Ca2Ag4Zn3Al [P-4m2] by DFT-r2SCAN => average Bader volume per Ca atom 14.9 Å3, average Bader volume per Ag atom 25.5 Å3, average Bader volume per Zn atom 18.8 Å3, average Bader volume per Al atom 14.3 Å3
Ba₃Ag₈Zn₃ [Immm] by DFT-r2SCAN => average Bader volume per Ba atom 26.8 Å3, average Bader volume per Ag atom 24.3 Å3, average Bader volume per Zn atom 19.2 Å3
BaPdO₂ [Cmcm] by DFT-r2SCAN => average Bader volume per Ba atom 24.8 Å3, average Bader volume per Pd atom 17.9 Å3, average Bader volume per O atom 13.9 Å3
BaPd₂Sb₂ [P2₁/m] by r2SCAN+rVV10 => average Bader volume per Ba atom 25.6 Å3, average Bader volume per Pd atom 21.9 Å3, average Bader volume per Sb atom 25.7 Å3
KTl₂PdF₆ [P2₁/c] by DFT-r2SCAN => average Bader volume per K atom 18.5 Å3, average Bader volume per Tl atom 30.0 Å3, average Bader volume per Pd atom 12.1 Å3, average Bader volume per F atom 14.9 Å3
La₃PuO₈ [Cmcm] by r2SCAN+U => average Bader volume per La atom 18.5 Å3, average Bader volume per Pu atom 12.8 Å3, average Bader volume per O atom 13.7 Å3
Zr7Co3 [P63mc] by DFT-r2SCAN => average Bader volume per Zr atom 18.1 Å3, average Bader volume per Co atom 21.9 Å3
BaCu₈Zn₄ [I4/mmm] by DFT-r2SCAN => average Bader volume per Ba atom 23.8 Å3, average Bader volume per Cu atom 14.4 Å3, average Bader volume per Zn atom 13.9 Å3